compound; space group; case; method; remark; total energy with respect to the Cmcm-ordered phase [meV atom⁻¹]
AgNCO; Pm; -; HSE06+D3; -; 64.38
Ta2NbC3; I4/mmm; -; PET-OMat-S (machine-learned potential); -; -0.514
BaCaZnSe3; P1, #1; P1-ordered, unlike-pair fraction 67%; HSE; doubtful: it includes the strain energy of another functional's geometry; 88.48
Zr3GeP; Cm, #8; Cm-ordered, unlike-pair fraction 50%; HSE; doubtful: it includes the strain energy of another functional's geometry; 120.2
BaSrGa2; C2, #5; -; LDA; doubtful: it includes the strain energy of another functional's geometry; 1.095
TlInCuCl2Br2; Cmmm; -; SG4; doubtful: it includes the strain energy of another functional's geometry; 0.770
Rh3Cu2Ag2; Amm2; -; LDA; doubtful: it includes the strain energy of another functional's geometry; -13.64
Y2Zr2BiSb; I4mm, #107; -; SevenNet-0 (machine-learned potential); -; -1.886
BaSrIrO4; I4mm, #107; -; SevenNet-l3i5 (machine-learned potential); -; -6.412